Computed values

According to r2SCAN+U, Ca2LaFe3O8 (Pmc21) has a formation energy of -2.60 eV per atom.

According to r²SCAN, CsAuI2 (I41/amd) has a formation energy of -0.85 eV per atom.

As measured, KHg3 (phase not stated) has a formation enthalpy of -20 kcal/mol (298 K). According to r²SCAN, KHg3 (P63/mmc) has a formation energy of -0.25 eV per atom.

According to r2SCAN+rVV10, ordered Rb0.5Li0.5Cl (I4/mcm) has a formation energy of -2.17 eV per atom.

At the r2SCAN+rVV10 level, AgScSe2 (P-3m1) shows a formation energy of -1.28 eV per atom.

Experimentally, Mg2Ga (P-62c) has a formation enthalpy of -35.1 kJ/mol (referred to solid Mg and solid Ga). According to PBE, Mg2Ga (P-62c) has a formation energy of -0.14 eV per atom.

At the r²SCAN level, Rb2MnBr4 (I4/mmm) shows a formation energy of -1.69 eV per atom.

At the PBE level, Ta2VCo3 (R-3m) shows a formation energy of -0.28 eV per atom.

At the r²SCAN level, CuTiSbTe2 (P-3m1) shows a formation energy of -0.39 eV per atom.

At the r²SCAN level, Cs7KPdP (Pm) shows a formation energy of -0.16 eV per atom.

According to HSEsol, CsPbAsO4 (Pnma) has a formation energy of -1.51 eV per atom.

According to PBE, AcPt3B (P4mm) has a formation energy of -0.82 eV per atom.

According to r²SCAN, EuMn2Sb2 (P-3m1) has a formation energy of -0.67 eV per atom.

At the r²SCAN level, Ba2BeAs2 (Pnnm) shows a formation energy of -1.04 eV per atom.

As measured, FePO4 (P3121) has a formation enthalpy of -1267 kJ/mol (α, 298 K). According to r²SCAN, α-quartz-type FePO4 (P3121) has a formation energy of -2.10 eV per atom.

According to r2SCAN+U, CoMn3O4 (I-42m) has a formation energy of -1.78 eV per atom.

At the r²SCAN level, Sr2EuWO6 (P21/c) shows a formation energy of -3.00 eV per atom.

At the r²SCAN level, CsBe2GeAs3 (Ama2) shows a formation energy of -0.32 eV per atom.

Experiment gives Ba(OH)2(H2O) (phase not stated) a formation enthalpy of -299 kcal/mol (298 K). At the r2SCAN+rVV10 level, Ba(OH)2·H2O (Pmc21) shows a formation energy of -1.65 eV per atom.

At the HSE06 level, SrCaMgP2 (Cmc21) shows a formation energy of -1.14 eV per atom.

According to r2SCAN+rVV10, Bi4O5Se (C2/c) has a formation energy of -1.20 eV per atom.

At the rev-vdW-DF2 level, Ag2PdBr6 (R-3) shows a formation energy of -0.29 eV per atom.

According to r²SCAN, CaMgZnAs2 (P2/m) has a formation energy of -0.97 eV per atom.

At the PBE level, BaMnCl6 (R-3) shows a formation energy of -1.51 eV per atom.